Simulation summary

formula, symmetry, theory, computed band-gap energy [eV]
Mg2HfIn, "P4/mmm, no. 123", HSE06 hybrid DFT, 0.00
Ba2HfZrSb4, "P2/m, no. 10", r2SCAN meta-GGA, 0.00